Computed values

beta-trisilicon tetranitride (P6₃/m, #176), interstitial iron, N↑ − N↓ equivalent to 4 μB at q = +2 and 3 μB at q = +1
functional: HISS
remark: such values missed their lab check
E_rel (q = +2, from the q = +1 geometry): 0.64 eV
mean number of phonons emitted (Huang–Rhys factor) on relaxing in charge state +2 from the charge +1 geometry: 7.2
effective phonon frequency ħΩ for charge state +2 in the +2/+1 configuration coordinate diagram: 78 meV
E_rel (q = +1, from the q = +2 geometry): 0.63 eV
mean number of phonons emitted (Huang–Rhys factor) on relaxing in charge state +1 from the charge +2 geometry: 7.2
effective phonon frequency ħΩ for charge state +1 in the +2/+1 configuration coordinate diagram: 76 meV

4H-SiC (P63mc), interstitial Ag, net spin 1 μB at charge +2 and 0 μB at charge +1, in a metastable form at charge +1
functional: DD-r2SCAN
remark: such values missed their lab check
E_rel (q = +2, from the q = +1 geometry): 0.30 eV
mean number of phonons emitted (Huang–Rhys factor) on relaxing in charge state +2 from the charge +1 geometry: 4.3
effective phonon frequency ħΩ for charge state +2 in the +2/+1 configuration coordinate diagram: 60 meV
E_rel (q = +1, from the q = +2 geometry): 0.32 eV
mean number of phonons emitted (Huang–Rhys factor) on relaxing in charge state +1 from the charge +2 geometry: 4.4
effective phonon frequency ħΩ for charge state +1 in the +2/+1 configuration coordinate diagram: 63 meV